Simulation summary

Cu2CdGeSeS3 [#8] | DFT (r2SCAN) | r2SCAN electron-phonon coupling constant λ at a doping of 0.1 holes per atom: 0.26 | logarithmic average frequency of the Eliashberg function α²F(ω) from r2SCAN with 0.1 doped holes per atom: 13.4 meV | superconducting T$_{c}$ from an anisotropic r2SCAN calculation at a hole concentration of 0.1 per atom: 0.0 K | SC transition temperature (r2SCAN, hole-doped, 0.1 h⁺/atom): 0.0 K
rhombohedral NaMo$_{3}$Tc$_{3}$Te$_{3}$Se$_{5}$ [R3] | DFT (r2SCAN) | r2SCAN electron-phonon coupling constant λ at a doping of 0.1 holes per atom: 3.05 | logarithmic average frequency of the Eliashberg function α²F(ω) from r2SCAN with 0.1 doped holes per atom: 9.5 meV | superconducting T$_{c}$ from an anisotropic r2SCAN calculation at a hole concentration of 0.1 per atom: 28.0 K | SC transition temperature (r2SCAN, hole-doped, 0.1 h⁺/atom): 28.4 K